Compound  Space group  System  Theory  Remark  Result
Na2O  Fm-3m  -  HSE06  -  computed direct gap E_g^dir 3.50 eV
PtTl  P6/mmm  -  r²SCAN  -  ρ 15.16 g/cm3; cohesion energy 4.03 eV/atom; electronic density of states at the Fermi level N(E_F) 0.271 per eV per atom
triclinic NaGeTe2  P-1  -  r²SCAN+rVV10  -  shear modulus G 11 GPa; tensile modulus 28 GPa
orthorhombic CdSiN2  Pmc21  -  HSE06  -  formation enthalpy -0.5 eV/atom
monoclinic BaC2O4·H2O  C2/m  -  HSE06  -  computed energy gap 4.9 eV
CdGaBO4  I-4  element: Ga  an NMR calculation (GIPAW in r²SCAN-L)  -  largest ⁷¹Ga shielding tensor span 30 ppm
tetragonal Hg3ZnSe4  I-42m  -  HSE06  -  computed energy gap 0.4 eV
orthorhombic Zr3WN6  Cmc21  -  G0W0 with spin-orbit coupling  -  computed energy gap 2.5 eV
LaCu4Zn2  I4/mmm  -  r²SCAN+rVV10  -  V/N 15 A^3/atom
monoclinic Zr6P2O  C2/m  -  LDA  -  magnetic moment 0.0 μB per atom
bismutocolumbite (BiNbO4)  -  -  a search for hops corrected in HSE06 (with a learned potential, which alone relaxed some or all structures)  -  HSE06 migration barrier of interstitial Cu along the lowest-energy path 0.693 eV
rhombohedral BiInSe3  R3m  -  r²SCAN+rVV10  -  shear modulus G 15 GPa; tensile modulus 39 GPa
Sc2Pd5Ge3  Cmc21  (041) surface  r²SCAN  -  E_surf 1.3 J m⁻²
Ti4Zn3Al  Pmmm  -  r²SCAN+rVV10  -  largest local moment 0.80 Bohr magnetons; saturation magnetization 0.00 T; spin polarization ratio at the Fermi energy (absolute value) 0.00 %; energy gain of the FM state over the most stable alternative spin configuration -7 meV per magnetic atom
triclinic Ni7PdSi8(010) surface  P-1  NSP calculation  GGA-PBEsol  -  E_surf 2.0 J m⁻²
tetragonal Cs3Mn2Br7  I4/mmm  -  HSE06  -  computed energy gap 4.4 eV
tetragonal BiGa15Te8Se32  I-4  -  r²SCAN  -  V/N 27 A^3/atom
triclinic AgZn3InS5  P1  -  the study of doping limits (r²SCAN, against HSE06's band edges)  -  n-type doping limit below the CBM 0.62 eV; p-type Fermi level limit above E_v 0.73 eV; max(n-type doping limit below CBM, p-type doping limit above VBM) 0.73 eV
Ni5Pd7  C2/m  -  r²SCAN  -  formation enthalpy 0.0 eV/atom
orthorhombic KSrMnO4  P212121  -  r²SCAN+U  -  V/N 15 A^3/atom
Heusler compound Ru2CrSi  -  -  r²SCAN  -  largest local moment 2.24 Bohr magnetons; saturation magnetization 0.00 T; energy gain of the FM state over the most stable alternative spin configuration -71 meV per magnetic atom
tetragonal Al2BiAs  I-42d  silicon atom occupying an aluminum lattice site  a hydrogen-like model (on r²SCAN's band mass)  a hydrogen-like estimate  HSE06 donor charge transition level below the conduction band minimum 0.01 eV; depth of the deepest CTL from the closest band edge (HSE06 hybrid functional) 0.01 eV
Sr5Mn5O13  P4/m  -  HSE06  -  computed energy gap 2.0 eV
TlTaO3  C2/m  -  a calculation of effective masses (r²SCAN on HSE06's structure, without spin-orbit coupling)  -  separation ΔE between the top valence band and the next lower band at the hole band edge 0.23 eV